{"formula": "SrMgAg2", "sg": "R-3m", "xc": "r2SCAN", "N(E) within ~0.2 eV of EF [states/eV per atom]": 0.453, "mean magnitude of the group velocity on the Fermi surface [10⁵ m/s]": 7.756, "ħω_p (directional average) [eV]": 5.886, "bare in-plane plasma frequency ωp,ab [eV]": 6.603, "intraband plasma energy for polarisation parallel to the c axis [eV]": 4.092, "mean ρ0 × λ over crystal directions [10⁻¹⁶ Ω m²]": 13.09}
{"formula": "Ru4CoNi5", "sg": "P2/m", "xc": "r2SCAN", "remark": "doubtful", "ΔHf [eV per atom]": 0.15}